BaMgSi3 in I-4m2 was studied in hybrid DFT (HSE06), where its DOS near EF (about ±0.2 eV) equals 0.268 states/eV per atom, its shear modulus (VRH average) equals 14.58 GPa, its modulus of elasticity (Hill average) equals 39.97 GPa, its elastic tensor component C11 equals 70.35 GPa, its elastic tensor component C12 equals 38.50 GPa and its elastic tensor component C13 equals 46.99 GPa.

Within WC, Ta2PtPd in #65 (+1.5% biaxial strain parallel to (001)) is found to have a DOS near EF (about ±0.2 eV) of 0.644 states/eV per atom and an average Fermi velocity of 5.386 10⁵ m/s.

Within DFT-PBEsol, Ti6Cd2Cu in #69 (+2.25% strain applied along the [010] axis) is found to have a DOS near EF (about ±0.2 eV) of 0.858 states/eV per atom, a strain energy Es of 0.901 meV atom⁻¹ and an axial stress under uniaxial loading (tensile positive) of 0.770 GPa.

Within WC, hexagonal molybdenum phosphide (shear strain of +3% between the [0001] and [11-20] directions) is found to have a DOS near EF (about ±0.2 eV) of 0.406 states/eV per atom and an average Fermi velocity of 6.011 10⁵ m/s.

Within DFT (r2SCAN), VPt5 in #123 is found to have a DOS near EF (about ±0.2 eV) of 1.113 states/eV per atom.

Within DFT (LDA), TiCuZnGa in #47 (keeping the TiAuZnGa lattice) is found to have a DOS near EF (about ±0.2 eV) of 0.772 states/eV per atom and an average Fermi velocity of 3.513 10⁵ m/s.

Within DFT (r2SCAN), LaNi3Cu2 in #191 (+1.2% biaxial strain parallel to (0001)) is found to have a DOS near EF (about ±0.2 eV) of 0.551 states/eV per atom, a strain energy Es of 3.019 meV atom⁻¹ and an average in-plane stress (σxx + σyy)/2 (tensile > 0) of 2.808 GPa.

Within hybrid DFT (HSE06), TiAlSb in P4/nmm (on the lattice of TiGaSb) is found to have a DOS near EF (about ±0.2 eV) of 0.658 states/eV per atom.